Computed values

Q: What does r2SCAN give for RbMnRu2O8 in P-1?
A: The Mn quadrupolar coupling magnitude is 24.5 MHz, the position of the highest-frequency peak in the manganese NQR spectrum is 7.00 MHz, the principal component of the electric field gradient at the ruthenium site is 6.77 ×10²¹ V/m², the Ru quadrupolar asymmetry parameter η_Q is 0.58, the Ru quadrupolar coupling magnitude is 75.3 MHz and the position of the highest-frequency peak in the ruthenium NQR spectrum is 21.3 MHz.

Q: What does r2SCAN give for the 119Sn Mössbauer parameters of orthorhombic BaSn in #63?
A: The tin isomer shift referenced to SnO₂ or CaSnO₃ is 2.02 mm/s, the tin quadrupole splitting Δ is 1.75 mm/s, the principal component of the electric field gradient at the tin site is -19.7 ×10²¹ V/m² and the Sn quadrupolar asymmetry parameter η_Q is 0.66.

Q: What does r2SCAN give for orthorhombic Ti₃Ta₂B₆ in #65?
A: The resistivity–mean free path product along the worst axis is 25.5 ×10⁻¹⁶ Ω m².

Q: What does r2SCAN give for tetragonal Hf₂GaBi₃ in #115?
A: The lightness (L*) is 76, the CIELAB a* is -3, the b* is 0.00 and the chroma C* is 3.

Q: What does r2SCAN+rVV10 give for tetragonal Ag₄MnTe₄ in #121?
A: The elastic modulus c11 is 50.1 GPa, the elastic modulus c12 is 39.7 GPa, the elastic modulus c13 is 42.9 GPa, the elastic modulus c33 is 55.9 GPa, the elastic modulus c44 is 10.7 GPa and the elastic modulus c66 is 8.5 GPa.

Q: What does r2SCAN give for orthorhombic CaPtGe₂ in #63?
A: The DOS at E_F with SOC is 0.30 per eV per atom.

Task: estimate the r2SCAN+rVV10 result for monoclinic Tl₂PaNpSe₄ in #10.
Answer: DOS at E_F with SOC 0.49 per eV per atom

Task: estimate the r2SCAN+rVV10 shifted to the HSE06 gap result for C8H20F4O4Te in P21.
Answer: long-wavelength refractive index 1.55, ε_∞ 2.40, index of refraction n for 589 nm light 1.56, optical birefringence (λ → ∞) 0.023, optical birefringence at 589 nm 0.023 and Abbe's number 55

Task: estimate the r2SCAN result for Hf4Co3Rh in R-3m.
Answer: average volume per atom 16.3 Å^3/atom

Q: What does r2SCAN give for Cs3CdH5 in I4/mcm?
A: The B/G is 1.49, the P-wave velocity V_P is 2.53 km s⁻¹, the v_t is 1.50 km s⁻¹, the average sound velocity is 1.67 km s⁻¹, the characteristic Debye temperature Θ is 170 K and the minimal lattice thermal conductivity (k_min) is 0.36 W/m-K.

Task: estimate the r2SCAN+U result for monoclinic RaNiAtO₆ in #5.
Answer: ⟨q_Bader⟩(Ra) 1.75 e, ⟨q_Bader⟩(Ni) 1.48 e, ⟨q_Bader⟩(At) 3.26 e and ⟨q_Bader⟩(O) -1.08 e

Task: estimate the r2SCAN result for tetragonal LaSc₂Ag₂ in #127 (remark: metallic, and in good metals electrons carry most of the heat).
Answer: B/G 2.66, P-wave velocity V_P 3.88 km s⁻¹, v_t 1.94 km s⁻¹, average sound velocity 2.18 km s⁻¹, characteristic Debye temperature Θ 229 K and minimal lattice thermal conductivity (k_min) 0.54 W/m-K